Calculations on HfSn2 (#63) ((001) biaxial strain, ε = -0.75%) with AM05 yield a volume of 21.9 Å³ per atom. Calculations on PdCu4Bi (F-43m) with PET-OMAD-S (machine-learned potential) yield a volume of 14.2 Å³ per atom. With DFT-r2SCAN, we obtain for CaHe2SnF6 (#225) a volume of 15.0 Å³ per atom. With DFT-PBEsol, we obtain for RuPt2Au (P4/mmm) a volume of 15.1 Å³ per atom. Calculations on Sb2CrO2Se3 (#139) with DFT-HSE06 yield a volume of 17.7 Å³ per atom. Calculations on Pd9In2Sn (P-3m1) with DFT-r2SCAN yield a volume of 16.0 Å³ per atom. With HISS, we obtain for Y2OsAgC (#123) a volume of 19.2 Å³ per atom. With SCAN, we obtain for CaPtSiGe2 (#107) ((110) biaxial strain, ε = -1.2%) a volume of 18.5 Å³ per atom.